Calculated properties

Cu3Zn7 (space group C2/m)
functional: r2SCAN
nearest neighbours (Cu–Zn): 2.60 Å
nearest neighbours (Zn–Zn): 2.62 Å

AgTeSe2 (space group I4mm)
functional: r2SCAN
nearest neighbours (Te–Se): 2.64 Å
nearest neighbours (Ag–Se): 2.82 Å

Mg2Cu6As5 (space group I4/mmm)
functional: r2SCAN
nearest neighbours (Cu–As): 2.44 Å
nearest neighbours (Mg–As): 3.02 Å

gamma-CsAlF4
functional: r2SCAN
nearest neighbours (Al–F): 1.75 Å
nearest neighbours (Cs–F): 2.93 Å

Ni9ZnSi2 (space group P4/mmm)
functional: r2SCAN
nearest neighbours (Ni–Si): 2.41 Å
nearest neighbours (Ni–Ni): 2.44 Å
nearest neighbours (Ni–Zn): 2.47 Å

LiB2AsO6 (space group R-3)
functional: r2SCAN
nearest neighbours (B–O): 1.38 Å
nearest neighbours (As–O): 1.83 Å
nearest neighbours (Li–O): 2.18 Å

PdPtAg2 (space group P63/mmc)
functional: r2SCAN
nearest neighbours (Ag–Ag): 2.80 Å
nearest neighbours (Pd–Pd): 2.80 Å
nearest neighbours (Pt–Pt): 2.80 Å

SrMgRh2Ge2 (space group P4mm)
functional: r2SCAN
nearest neighbours (Rh–Ge): 2.46 Å
nearest neighbours (Mg–Rh): 2.84 Å
nearest neighbours (Sr–Ge): 3.20 Å

Ca4Ag2ZnGa (space group R-3m)
functional: r2SCAN
nearest neighbours (Ca–Ag): 3.16 Å
nearest neighbours (Ca–Ga): 3.16 Å
nearest neighbours (Ca–Zn): 3.18 Å

ZrSeI (space group Pmmn)
functional: r2SCAN+rVV10
nearest neighbours (Zr–Se): 2.66 Å
nearest neighbours (Zr–I): 2.95 Å

LiTl2TaS4 (space group C2)
functional: r2SCAN+rVV10
nearest neighbours (Ta–S): 2.27 Å
nearest neighbours (Li–S): 2.43 Å
nearest neighbours (Tl–S): 3.04 Å

ScCo4Ga3 (space group P4/mmm)
functional: r2SCAN
nearest neighbours (Co–Ga): 2.48 Å
nearest neighbours (Sc–Co): 2.59 Å

Y3NiGa3Sn2 (space group P-62m)
functional: r2SCAN
nearest neighbours (Ni–Ga): 2.65 Å
nearest neighbours (Y–Ni): 2.73 Å
nearest neighbours (Ga–Sn): 2.94 Å

Cs2NaTi3F12 (space group R-3m)
functional: r2SCAN+U
nearest neighbours (Ti–F): 1.89 Å
nearest neighbours (Na–F): 2.29 Å
nearest neighbours (Cs–F): 3.15 Å

Sc4NiRh2 (space group R-3m)
functional: r2SCAN
nearest neighbours (Sc–Rh): 2.71 Å
nearest neighbours (Sc–Ni): 2.76 Å

C26H28CdN4O8 (space group P-1)
functional: r2SCAN+rVV10
nearest neighbours (N–Cd): 2.28 Å

BaAmCl6 (space group R-3)
functional: r2SCAN+rVV10
nearest neighbours (Am–Cl): 2.60 Å
nearest neighbours (Ba–Cl): 3.08 Å

CaNiAl (space group Pnma)
functional: r2SCAN
nearest neighbours (Ni–Al): 2.46 Å
nearest neighbours (Ca–Ni): 2.88 Å

Fe2RhIr6 (space group P-1)
functional: r2SCAN
nearest neighbours (Fe–Ir): 2.64 Å
nearest neighbours (Ir–Ir): 2.65 Å
nearest neighbours (Rh–Ir): 2.69 Å

ScCrRh4Al2 (space group P4/mmm)
functional: r2SCAN
nearest neighbours (Cr–Rh): 2.61 Å
nearest neighbours (Rh–Al): 2.61 Å
nearest neighbours (Sc–Rh): 2.67 Å

HoAu2In (space group Fm-3m)
functional: r2SCAN
nearest neighbours (Au–In): 2.99 Å
nearest neighbours (Ho–Au): 2.99 Å

CH6MnN10 (space group P21/c)
functional: r2SCAN+rVV10
nearest neighbours (N–H): 1.03 Å
nearest neighbours (C–H): 1.09 Å
nearest neighbours (N–N): 1.17 Å
nearest neighbours (Mn–N): 2.14 Å

Ta4CuGe (space group P4/mcc)
functional: r2SCAN
nearest neighbours (Cu–Cu): 2.53 Å
nearest neighbours (Ge–Ge): 2.53 Å
nearest neighbours (Ta–Cu): 2.62 Å

Ti2Pt (space group I4/mmm)
functional: r2SCAN
nearest neighbours (Ti–Pt): 2.73 Å

LiCdMnCl6 (space group P42nm)
functional: r2SCAN+U
nearest neighbours (Mn–Cl): 2.32 Å
nearest neighbours (Li–Cl): 2.44 Å
nearest neighbours (Cd–Cl): 2.52 Å

Ag2AuGa2 (space group C2/c)
functional: r2SCAN
nearest neighbours (Au–Ga): 2.58 Å
nearest neighbours (Ag–Ga): 2.63 Å

Sc14ZrNb (space group Amm2)
functional: r2SCAN
nearest neighbours (Sc–Nb): 2.90 Å
nearest neighbours (Sc–Zr): 3.11 Å
nearest neighbours (Sc–Sc): 3.13 Å

NaRe2O2F6 (space group C2/m)
functional: r2SCAN
nearest neighbours (Re–O): 1.85 Å
nearest neighbours (Re–F): 1.90 Å
nearest neighbours (Na–F): 2.22 Å

ScHf2Rh4Zn (space group R-3m)
functional: r2SCAN
nearest neighbours (Hf–Rh): 2.68 Å
nearest neighbours (Sc–Rh): 2.72 Å
nearest neighbours (Rh–Zn): 2.76 Å

Ba2MgIr2Ga (space group Ibam)
functional: r2SCAN
nearest neighbours (Ir–Ga): 2.54 Å
nearest neighbours (Mg–Ir): 2.70 Å
nearest neighbours (Ba–Ir): 3.16 Å

TiCo2Ni (space group P4/mmm)
functional: r2SCAN
nearest neighbours (Co–Co): 2.50 Å
nearest neighbours (Ti–Ni): 2.50 Å

RbNpTaO6 (space group Imma)
functional: r2SCAN+U
nearest neighbours (Ta–O): 1.95 Å
nearest neighbours (Np–O): 2.04 Å
nearest neighbours (Rb–O): 3.20 Å